First-principles data

Within DFT (r2SCAN), Cs3MnO3 (P-1) is found to have a ΔE to next VB (same spin) of 0.01 eV. PtTeCl2 (P-1, No. 2) was studied in r2SCAN+rVV10 shifted to the HSE06 gap, where its principal index of refraction at λ = 589 nm with vibration direction 23° from c equals 3.12, its index of refraction at 40° to the b-axis for a wavelength of 589 nm equals 3.60 and its refractive index at 589 nm in a direction 42° from the a axis equals 3.93. Within r2SCAN+rVV10, Zr3Se2 (I4/mmm, No. 139) is found to have a (ρλ)_max (worst transport axis) of 347 ×10⁻¹⁶ Ω m². Tl2BiSbSe4 (Imma, No. 74) was studied in r2SCAN+rVV10, where its mean Bader atomic volume of thallium equals 29.0 Å3, its mean Bader atomic volume of bismuth equals 24.5 Å3, its mean Bader atomic volume of antimony equals 23.5 Å3 and its mean Bader atomic volume of selenium equals 30.6 Å3.